DFT results

Zr$_6$C$_3$N (space group No. 5)
functional: hybrid DFT (HSE06)
mean atomic volume: 15 Å³ per atom

ZnMgGeO$_4$ (space group No. 74)
functional: rigid-ion Morse (force field)
mean atomic volume: 10 Å³ per atom

Fe$_2$CuMn$_3$Ge$_6$ (space group No. 12)
functional: PET-OMat-S (machine-learned potential)
mean atomic volume: 15 Å³ per atom

NbPd3Zn2 (space group P4/mmm)
functional: DFT (PBEsol)
mean atomic volume: 14 Å³ per atom

Hf3ZrN (space group Pm-3m)
functional: DFT (r2SCAN)
mean atomic volume: 18 Å³ per atom

Ni$_2$Mg$_3$O$_6$ (space group No. 139)
functional: SevenNet-l3i5 (machine-learned potential)
remark: doubtful: it relaxed to a cell whose proportions differ from the given one's by over 8%
mean atomic volume: 11 Å³ per atom

Pd$_2$Se$_3$ (space group No. 63)
functional: r2SCAN+D3(BJ)
mean atomic volume: 23 Å³ per atom

AlCo$_2$Zr$_2$ (space group No. 12)
functional: DFT (r2SCAN)
mean atomic volume: 16 Å³ per atom

Zn$_6$CuRuCaSr (space group No. 8)
functional: DFT (PBEsol)
mean atomic volume: 20 Å³ per atom

Ga$_2$Al$_2$PSb$_3$ (space group No. 38)
functional: MACE-MPA-0 (machine-learned potential)
mean atomic volume: 27 Å³ per atom

TaHf$_3$SiC (space group No. 39)
functional: MS-PBEl
mean atomic volume: 16 Å³ per atom

Sn$_2$RuY (space group No. 63)
functional: PET-OMat-S (machine-learned potential)
mean atomic volume: 22 Å³ per atom